Computed values

Q: What does rev-vdW-DF2 give for Bi substituting for Te (site 1 of 3) in WMoSTe3 [P3m1] (1 in 12)?
A: The a-axis lattice constant is 3.424 Å, the c-axis length is 13.74 Å, the average distance from the dopant site to its 3 nearest neighbors is 2.884 Å and the change in cell volume per atom is -0.126 %.

Q: What does PBE+D3(BJ) give for ordered GaSe0.75S0.25 [P3m1]?
A: The a-axis lattice constant is 3.738 Å and the c-axis length is 15.75 Å.

Q: What does DFT-PBE give for HfTiSi4 [P-1]?
A: The a-axis lattice constant is 3.620 Å, the b is 7.240 Å and the c-axis length is 7.287 Å.

Task: estimate the DFT-PBEsol result for B2 MgAu.
Answer: a-axis lattice constant 3.256 Å, theoretical density 10.64 g/cm^3, mean distance to the closest neighbouring atom 2.820 Å and min. internuclear distance 2.820 Å
As measured, it has a = 3.266 Å (CsCl type (B2)).

Q: What does DFT-PBEsol give for Pt2Si [Fmmm] (under +1.2% of biaxial strain in the (110) plane)?
A: The a-axis lattice constant is 5.515 Å, the b is 5.622 Å and the c-axis length is 6.022 Å.

Q: What does DFT-r2SCAN give for a Rb(Sr) center in strontium gold oxide SrAu2O4 [I4_1/a] (1 in 4)?
A: The a-axis lattice constant is 6.303 Å, the c-axis length is 10.23 Å, the average distance from the dopant site to its 8 nearest neighbors is 2.801 Å and the change in cell volume per atom is 2.913 %.

Q: What does DFT (LDA) give for AlBAs2 [R3m]?
A: The a-axis lattice constant is 3.647 Å, the c-axis length is 18.46 Å, the theoretical density is 4.396 g/cm^3, the mean distance to the closest neighbouring atom is 2.162 Å and the min. internuclear distance is 2.054 Å.

Task: estimate the DFT-PBE result for ordered Na1.5Li1.5Bi [P-6m2].
Answer: a-axis lattice constant 5.180 Å, c-axis length 9.227 Å, theoretical density 3.933 g/cm^3, mean distance to the closest neighbouring atom 3.013 Å and min. internuclear distance 2.990 Å